Calculated properties

When a manganese-for-zinc substitution in zinc telluride (ZnTe) (1 in 16) is calculated with r2SCAN+rVV10, the total magnetic moment per cell is 5 μB and the largest on-site spin moment is 4.461 μB.
When a neutral carbon-site vacancy in CuZr₄C₂N (space group R3̄m) (32-atom cell, from the pure elements) is calculated with r2SCAN+SOC (remark: doubtful: it includes the strain energy of another functional's geometry), the formation energy is 2.38 eV.